{"compound": "TmBr2F", "space_group": "Immm", "method": "r2SCAN+rVV10", "electron mass within layers [m_e]": 0.58, "electron density of states mass [m_e]": 0.95, "effective density of conduction states at 300 K [per cm³]": 2.3e+19, "distance to the next conduction band [eV]": 1.89, "hole mass [m_e]": 2.0, "hole mass within layers [m_e]": 1.6}
{"compound": "Ba2Pt4In3Ge", "space_group": "P-4m2", "method": "DFT-r2SCAN", "interband ε2 (0.5 eV)": 72, "interband ε2 (0.75 eV)": 38, "interband ε2 (1 eV)": 42, "interband ε2 (1.25 eV)": 33, "interband ε2 (1.5 eV)": 22, "interband ε2 (2 eV)": 14}
{"compound": "dicesium carbonate", "space_group": "No. 194", "method": "DFT-r2SCAN", "formation energy [eV per atom]": -1.87, "lab value": "Cs2CO3 (P21/c): formation enthalpy = -1119 kJ/mol (298 K)"}
{"compound": "C9H14F6N3P", "space_group": "No. 2", "method": "DFT-HSE06", "calculated least direct gap [eV]": 5.78, "calculated band gap with spin-orbit coupling [eV]": 5.76}
{"compound": "NaTl2IrO6", "space_group": "No. 146", "method": "DFT-r2SCAN", "nearest neighbours (Ir–O) [Å]": 1.94, "nearest neighbours (Tl–O) [Å]": 2.20, "nearest neighbours (Na–O) [Å]": 2.26}
{"compound": "Bi2MnTiO6", "space_group": "No. 146", "method": "r2SCAN+U", "mean spins with what they induce (Mn) [μB]": 5}
{"compound": "Ni5Zn4In", "space_group": "No. 123", "method": "DFT-r2SCAN", "states at the Fermi level per eV per atom of its element (Ni 3d)": 0.73, "states at the Fermi level per eV per atom of its element (Zn 3d)": 0.012, "states at the Fermi level per eV per atom of its element (In 5s)": 0.051, "states at the Fermi level per eV per atom of its element (In 5p)": 0.30}
{"compound": "Hf2Ni2Rh4C", "space_group": "No. 139", "method": "DFT-r2SCAN", "mean Bader basin volume (Hf) [Å³]": 12.2, "mean Bader basin volume (Ni) [Å³]": 11.9, "mean Bader basin volume (Rh) [Å³]": 16.3, "mean Bader basin volume (C) [Å³]": 7.1}
{"compound": "SnBi3", "space_group": "No. 25", "method": "r2SCAN+rVV10", "states at the Fermi level [per eV per atom]": 0.41}
{"compound": "CoPt2Te6", "space_group": "C2/m", "method": "r2SCAN+rVV10", "unscreened plasma energy of free electrons [eV]": 2.45, "least unscreened plasma energy over polarisations [eV]": 2.10, "lowest plasmon [eV]": 18.38, "sunlight absorbed by an opaque piece [%]": 53, "daylight through a 10 nm film [%]": 25, "width of hyperbolic range [eV]": 0.00}
{"compound": "CuCrHfS4", "space_group": "No. 8", "method": "DFT-r2SCAN", "quadrupole coupling size (Cr) [MHz]": 6.91, "highest NQR line (Cr) [MHz]": 3.51, "field gradient Vzz (Hf) [×10²¹ V/m²]": 6.97, "field gradient's asymmetry (Hf)": 0.61, "quadrupole coupling size (Hf) [MHz]": 568, "highest NQR line (Hf) [MHz]": 117}
{"compound": "KCaAsO4", "space_group": "No. 63", "method": "DFT-HSE06", "calculated least direct gap [eV]": 5.76, "calculated band gap with spin-orbit coupling [eV]": 5.76}
{"compound": "Nd3Pd5Sn5", "space_group": "No. 12", "method": "DFT-r2SCAN", "states at Fermi level with spin-orbit coupling [per eV per atom]": 0.39}
{"compound": "ScPd5Sn", "space_group": "No. 123", "method": "DFT-r2SCAN", "volume [Å³ per atom]": 17.1}
{"compound": "YMnNi4", "space_group": "No. 216", "method": "DFT-r2SCAN", "remark": "metallic, and in good metals electrons carry most of the heat", "bulk over shear modulus": 2.47, "longitudinal sound speed [km/s]": 5.42, "transverse sound speed [km/s]": 2.78, "mean sound speed [km/s]": 3.11, "Debye temperature [K]": 388, "minimum lattice thermal conductivity [W/(m K)]": 1.1}
{"compound": "TlBa2ReN4", "space_group": "No. 11", "method": "DFT-r2SCAN", "volume [Å³ per atom]": 20.1}